Computed values

When an O atom (neighbours Zn at 1.88 Å (which has 3 O), Zn at 1.94 Å (4 O), In at 2.03 Å (6 O); 3.02 Å from the defect) at an O vacancy (charge 0; the missing O was bonded to 1 In and 3 Zn; nearest metals Zn at 1.5 Å, Zn at 1.6 Å, In at 2.0 Å, Zn at 3.1 Å and Ga at 3.6 Å) in amorphous 2:1:2 indium-gallium-zinc oxide is calculated with LAK on r2SCAN geometries (remark: such values missed their lab check; a learned potential made the glass), the nuclear quadrupole coupling constant C_Q of ¹⁷O is 4.12 MHz and the EFG asymmetry parameter η is 0.68. We ran PBEsol on HSE06 geometries on Al(N) in w-AlN (charge +1, spin 3/2, about C3v symmetry, nucleus: Al with 4 N at 1.85 to 1.95 Å and 1 Al at 2.61 Å, 4.58 Å from the atom with the most spin, mean of 3 alike) (remark: the isotropic part lacks core polarization) and found that its isotropic ²⁷Al HFCC is 6.30 MHz and its ²⁷Al dipolar hyperfine coupling b (A∥ = a_iso + 2b) is 0.75 MHz. We ran r2SCAN meta-GGA on interstitial hydrogen in amorphous indium gallium zinc oxide (In:Ga:Zn = 1:1:2) (Zn–H–In bridge in charge state -1, Zn–H 1.53 Å, H–In 1.97 Å, min. H···O separation 2.52 Å) (remark: a learned potential made the glass; this method's wavenumbers just missed their lab check) and found that its highest harmonic vibrational frequency of H is 2007 cm⁻¹ and its H Bader charge is -0.41 e. When O(C) in C (space group Fd-3m, no. 227) (lowest-energy configuration for each charge state) is calculated with DD-r2SCAN, the relaxation volume at charge -1, Fermi level at the top of the valence band is 4.8 Å^3, the relaxation volume ΔV_rel of the -1 charge state, Fermi energy at the conduction band edge is 3.9 Å^3, the lower bound over defect orientations of the formation energy change per unit tensile biaxial strain in the (001) plane, charge -1, Fermi level at VBM is -330 meV/%, the (dE_f/dε_∥)_max over orientations, (001) biaxial strain, tension positive, q = -1, EF = E_VBM is -91 meV/%, the strain derivative of the defect formation energy for uniaxial stress along [110] (tensile strain positive), charge state -1, EF at the VBM, minimum over defect orientations is -193 meV/% and the formation energy change per unit tensile strain under [110] uniaxial stress, highest value over orientations, q = -1, EF at the valence band maximum is 71 meV/%. When the ionizing electron collision that splits a free NCl molecule to give Cl + N⁺ + 2e is calculated with B2GP-PLYP-D3(BJ)//ωB97X-D3(BJ) (remark: not checked against measurements), the 0 K thermochemical threshold energy is 17.15 eV. We ran r2SCAN meta-GGA on Sb interstitial in a-Al2O3 (charge state +3, EF at midgap, averaged over the lowest-energy site of each cell) (remark: not checked against measurements; a learned potential made the glass) and found that its dissolution energy relative to bulk Sb is 3.79 eV and its solution energy referenced to the isolated Sb atom is 1.25 eV. We ran transition-state theory on optB88-vdW//r2SCAN+rVV10 on trimethylindium adsorbed on a full inhibitor layer of (dimethylamino)trimethylsilane (bound by SiMe3(NMe2) → SiC5H14N* + ½ H2; 2.0 per nm²), less one molecule per cell, on clean (110) facet of Mo (supercell area 1.54 nm², p_gas = 10 Pa) (remark: not checked against measurements; with estimated vibrations) and found that its log10 of the equilibrium fractional coverage by the intact molecule at 250 °C, ignoring reactions is -6.3. When Be(Si) in 4H-SiC (space group P63mc, no. 186) (4H, hexagonal silicon site, -2 charge state, defect density 1e20 cm⁻³, electron-phonon scattering neglected, isotropic average) is calculated with r2SCAN + T-matrix and Boltzmann transport (remark: this method missed its lab check on dopants that give free carriers; the defect's scattering is probably a little low; the change in the bonds probably reaches beyond the atoms calculated), the κL (300 K, defect IFC perturbation only) is 314 W/m·K. When K adatom on free-standing phosphorene is calculated with HSE06 hybrid DFT, the stable charge state at midgap Fermi level is 1 e, the upper limit of the stable charge-state range is 1 e and the minimum stable charge state is 0.00 e. We ran r2SCAN ΔSCF on r2SCAN+rVV10 geometries on a surface O atom (bonded to Zr, and to Hf of the adsorbate; 0.4 Å above the adsorbate-free surface's top heavy atom) beside the adsorbed product of the step O-H* + O-Hf(C5H5)(NMe2)2* → (O)2Hf(C5H5)(NMe2)* + HNMe2 (earlier: HfCp(NMe2)3 binds at O-H and loses NMe2 as HNMe2) on hydroxylated monoclinic ZrO2(-111) surface (4.5 bridging OH/nm²) (surface coverage 0.75 nm⁻²) (remark: its lab check passed, but had no case like this; the product may have lower forms) and found that its BE(O 1s) relative to E_vac of the surface prior to adsorption (single-line experimental calibration) is 534.25 eV, its EB(O 1s) − EB(substrate O 1s) is -0.41 eV, its initial-state contribution to the substrate-referenced oxygen 1s binding-energy shift is -0.48 eV and its screening component of the substrate-referenced oxygen 1s binding-energy shift is 0.07 eV. We ran ωB97M(2) with measured sublimation enthalpies and rev-vdW-DF2's formation energy of the solid on the reaction 13 AlH(CH3)2(g) + TiF4(g) → Al3Ti(s) + 6 Al(CH3)3(g) + 4 Al(CH3)2F(g) + 13/2 H2(g) (remark: the same calculation in ωB97M-V missed its lab check) and found that its enthalpy of reaction at 298 K is -7.65 eV. We ran PBEsol + Boltzmann transport with a constant relaxation time on CaAuAl (space group Pnma, no. 62) (r²SCAN meta-GGA geometry, axes labelled c, a, b from longest to shortest) (remark: the same calculation in r2SCAN missed its lab check on Hall coefficients for a constant mean free path) and found that its initial slope dρ_H/dB of the ordinary Hall resistivity for B ∥ a at 295 K (negative if electron-like) is 2.86 ×10⁻¹⁰ m³/C, its weak-field ordinary Hall coefficient at 295 K with the magnetic field along the b axis is -2.12 ×10⁻¹⁰ m³/C, its low-field ordinary Hall coeff. (295 K, B ∥ c, n-type negative) is 2.84 ×10⁻¹⁰ m³/C and its orientationally averaged weak-field ordinary Hall coefficient at 295 K is 1.19 ×10⁻¹⁰ m³/C. When the reaction Si-O + H2 → Si-H + H-O of one molecule with one Si-O bond in 7 at.% F-doped silica glass (SiOF) modeled as Si36F8O68 (single typical site: bond length 1.62 Å, Si under attack with 4 O neighbors, departing O with 2 Si neighbors and a bond angle of 142°) is calculated with PBE0-D3(BJ) on r2SCAN+rVV10 geometries (remark: the glass is a bond-switching model), the computed electronic gap of the cell at k = 0 before the gas molecule enters is 8.47 eV, the computed cell bandgap at the Γ point with the molecule adjacent, prior to reaction is 8.51 eV, the computed transition-state band gap at Γ is 7.50 eV and the computed HOMO–LUMO gap of the product cell at Γ is 8.30 eV. We ran detailed balance with unit sticking on rev-vdW-DF2 on BH2OC(CF3)(CHC(CF3)(O)) adsorbed on the Ru(0001) surface (remark: this method missed its lab check on binding energies) and found that its log10 of the desorption rate constant in s⁻¹ at 200 °C is -15.5, its log10 of the desorption rate constant in s⁻¹ at 300 °C is -9.4 and its log10 of the desorption rate constant in s⁻¹ at 400 °C is -5.2. When an In atom (bonded to 5 O; 3.76 Å from the defect) at interstitial H (charge -1; as a hydroxyl; nearest metals In at 2.3 Å, Zn at 2.4 Å, In at 2.5 Å, Zn at 2.5 Å and In at 2.7 Å) in amorphous 4:1:1 indium-gallium-zinc oxide is calculated with r2SCAN meta-GGA (remark: not checked against measurements; a learned potential made the glass; it may ionize in a larger cell; metals trap two of the electrons, and in HSE06 such forms are almost never as stable as charge +1; without the cell's charged background, about 0.2 eV higher per unit of positive charge; with the core hole its sign may differ), the In 1s binding energy shift in the initial-state approximation, relative to the In mean in the pristine film is 0.07 eV and the ΔEB(In 1s, initial state) with respect to the same site in the defect-free cell is 0.15 eV. When polar orthorhombic (Pca21) HfO2 with Cd on 6.25% of the cation sites and compensating vacancies on 3.12% of the O sites (stress-free, single Hf30Cd2O62 special quasirandom structure, collective polarization reversal through the Pbcm intermediate with oxygen crossing the cation planes) is calculated with DFT-LDA (remark: the same calculation in r2SCAN+rVV10 missed its lab check; real films switch at far lower fields), the intrinsic Ec from the steepest slope of the path (forward) is 20.5 MV/cm and the backward intrinsic coercive field (maximum-slope estimate from the switching path) is 20.3 MV/cm.